First-principles data

crystal, space group, case, functional, remark, substitution energy E_sub [eV]
SrCuSi3, "I4mm, No. 107", "In atom occupying a Si lattice site (InSi) (5-fold site), 1 in 27", r2SCAN+D3(BJ)-ATM, -, 0.41
B7P2As3Sb2, R3m, "N substituting for P (site 1 of 2), 1 in 6", DFT-PBEsol, -, 2.19
V4CP2N, "P-3m1, No. 164", "O atom occupying a N lattice site (O_N), 1 in 4", DFT-PBEsol, -, -0.48
C15 TaCr2, -, "Sc atom occupying a Ta lattice site (ScTa), 1 in 8", PET-OMat-S (machine-learned potential), -, 0.49
Y4ZrSi3, "P-31m, No. 162", "Hf atom occupying a Zr lattice site (HfZr), 1 in 4", DFT (LDA), doubtful: it includes the strain energy of another functional's geometry, 0.16
ScSbSe2Te, -, "As atom occupying a Te lattice site (AsTe) (next to 3 Sb) in a sheet, 1 in 6", AM05, doubtful: it includes the strain energy of another functional's geometry, 0.55
HfSn4Se10, "C2/m, No. 12", "As atom occupying a Se lattice site (AsSe) (site 4 of 5), 1 in 20", r2SCAN+rVV10, doubtful: it includes the strain energy of another functional's geometry, 1.76
scrutinyite (lead dioxide), -, "Ge atom occupying a Pb lattice site (GePb), 1 in 8", DFT-r2SCAN, -, -1.76